Calculated properties

Within r2SCAN+rVV10, Rb₂PtS₅ (P2₁/m, No. 11) is found to have a formation enthalpy of -0.76 eV/atom.
Within r2SCAN+U, La₂FeO₅ (Cmc2₁, No. 36) is found to have a formation enthalpy of -2.91 eV/atom.
Within r2SCAN meta-GGA, Liᵢ in lithia (Li₂O) (Fm-3m, No. 225) is found to have an interstitial lithium binding energy of -3.53 eV, a single-Li insertion potential of -3.53 V, a partial atomic volume of a single added Li atom of 11.7 Å³ and a change in total cell magnetisation on addition of one lithium atom of 1 μ_B.
U₃Fe₂Si₇ (Cmmm, No. 65) was studied in DFT (PBE), where its calculated band-gap energy equals 0.00 eV.
Within r2SCAN meta-GGA, LaAcTi₂O₆ (R32, No. 155) is found to have a signed distance to the hull of all other phases (positive above) of 10 meV per atom and an electronic density of states at the Fermi level N(E_F) of 0.33 per eV per atom.
KSrRu4As4 (P4/mmm) was studied in r2SCAN meta-GGA, where its formation enthalpy equals -0.63 eV/atom.
Lu₃MoO₆(BO₃) (P6₃, No. 173) was studied in r2SCAN meta-GGA, where its calculated minimum direct band gap equals 2.62 eV.
scandium sesquisulfide (Sc₂S₃) (Pnma, No. 62) was studied in r2SCAN meta-GGA, where its net magnetization equals 0.00 μB per atom.